Simulation summary

Calculations on MoF3 adsorbed on Mo(321) with rev-vdW-DF2 (remark: some starts fell apart, so it may be short-lived) yield an adsorption zero-point energy difference, adsorbed minus free state of 0.02 eV, a q_Bader(ads) of -1.23 e, a ΔΦ_ads at an area of 1.11 nm² per adsorbate of 0.36 eV and a highest-frequency harmonic mode of the adsorbate of 471 cm⁻¹. With rev-vdW-DF2, we obtain for the SiBr2N(CH3)2 adsorbate on the Si termination of hexagonal MoSi2(10-11) (remark: this method missed its lab check) a ΔE_form against gas-phase CH4, NH3, SiH4, HBr and H2 of -1.63 eV. Calculations on tantalum metal in Im-3m (in compression along [100], other stresses relaxed) with r2SCAN (remark: not checked against measurements; the functionals may not fail in the same way) yield an ideal compressive strength (first maximum of the true stress) of 7.40 GPa, a compressive engineering strain at peak stress of 5.5 % and an ideal strength normalized by Young's modulus of 0.053. With ωB97M-V without VV10//ωB97X-D3(BJ), we obtain for gaseous BCl2(NSi2H6) (name: dichloro(disilylamino)borane) (remark: not checked against measurements) a mean static electronic polarisability of 14.8 Å³. Calculations on a Cu-on-Hf substitution in ordered Hf0.5Zr0.5O2 in Pc (polar orthorhombic phase, Hf and Zr in alternate (001) planes, charge 0, spin 3/2, about C1 symmetry, nucleus: Zr with 7 O at 2.03 to 2.29 Å, 3.62 Å from the atom with the most spin) with DD-PBE0 on HSE06 geometries (remark: a lower, rearranged state exists) yield a spin-up minus spin-down electron count in the atom's Voronoi cell of 0.005 electrons. With PBEsol on r2SCAN geometries, we obtain for Zn_Ta substitutional defect in amorphous Ta4N5 (mean over sites) (remark: not checked against measurements; a learned potential made the glass; only 2 sites gave a value; sites were chosen for an easy hop of the host's atom) an E_b(solute–V_Ta), neighbouring pair, positive for attraction of -0.28 eV. Calculations on an isolated N⁰–Hg⁰ atom pair (lowest electronic state found, spin-unrestricted) with scalar-relativistic r2SCAN yield a total spin squared ⟨S²⟩ at an interatomic distance of 0.5 Å of 0.76, a total spin squared ⟨S²⟩ at an interatomic distance of 0.6 Å of 0.76, a total spin squared ⟨S²⟩ at an interatomic distance of 0.7 Å of 0.76, a total spin squared ⟨S²⟩ at an interatomic distance of 0.8 Å of 0.75, a total spin squared ⟨S²⟩ at an interatomic distance of 0.9 Å of 0.75 and a total spin squared ⟨S²⟩ at an interatomic distance of 1 Å of 0.75. Calculations on HN(CH3)2(a) → N(CH3)2(a) + H(a) on the Si-terminated (110) face of Mo3Si with optB88-vdW//rev-vdW-DF2 (remark: not checked against measurements) yield a reaction energy relative to isolated adsorbed species, without coadsorbate interactions of 0.28 eV. With rev-vdW-DF2, we obtain for SiH3SiHSiH3(ads) on NiSi(111) (Ni/Si-terminated, precovered with Cp at 1.9 × 10¹⁴ cm⁻²) (1.54 nm² cell) (remark: this method missed its lab check on clean surfaces; the clean surface's cell may differ in width) an adsorption energy relative to that on the clean surface (positive = destabilized) of -0.07 eV. Calculations on SiClF3 adsorbed on Co/Si-terminated CoSi(100) with detailed balance with unit sticking on r2SCAN+rVV10//rev-vdW-DF2 (remark: the same calculation in rev-vdW-DF2 missed its lab check on binding energies; the slab's lower magnetic state isn't used) yield a lg(k_des/s⁻¹) at T = 200 °C of 10.8, a lg(k_des/s⁻¹) at T = 300 °C of 11.6 and a lg(k_des/s⁻¹) at T = 400 °C of 12.1. With r2SCAN+rVV10//rev-vdW-DF2, we obtain for scission of surface-bound CH2NC into surface-bound CH2 and CN on Cu(111) (remark: the same calculation in rev-vdW-DF2 missed its lab check) an E_TS − E_IS, with the adsorbed reactant as initial state of 0.95 eV. Calculations on the reaction NH3* + Cl* → NH2* + HCl* on Al-terminated Al3Ta(110) with harmonic transition-state theory on rev-vdW-DF2 (remark: this method missed its lab check on barriers) yield a base-10 logarithm of the per-site reverse rate constant in s⁻¹ at 300 °C and unit coverages of 9.1. Calculations on the reaction I* + H* → HI(g) (recombinative desorption) at two bonded surface atoms (Si-I and Si-H) on otherwise H-covered Si(110) (1.25 nm² cell) with r2SCAN+rVV10 yield a ZPE contribution to the activation energy of -0.12 eV. Calculations on vacancy-mediated migration of Co in zirconium mononitride in Fm-3m (on Zr's site, paired with a vacancy of Zr) with r2SCAN yield a Q_Bader(Co), lowest-energy state of 0.82 e, a local magnetic moment on Co in the most stable configuration of 1.98 Bohr magnetons, a ground-state relaxation volume of -6.7 Å³ and a shortest Co–N interatomic distance in the most stable configuration of 2.22 Å. Calculations on the gas-phase dissociative electron attachment e⁻ + GeCpCl3 → GeCl3⁻ + Cp with PBE0-D3(BJ)//ωB97X-D3(BJ) (remark: not checked against measurements) yield a 0 K thermochemical threshold energy of -1.27 eV. Calculations on B/Gd co-substituted wurtzite AlN with cation-site fractions of 16.7% B and 16.7% Gd (stress-free, one quasi-random Al32B8Gd8N48 cell) with r2SCAN (remark: the same calculation in r2SCAN+rVV10 missed its lab check) yield an optical dielectric constant normal to the c-axis of 5.04 and an electronic contribution-only relative permittivity ε_∞,33, 3 ∥ c of 5.11.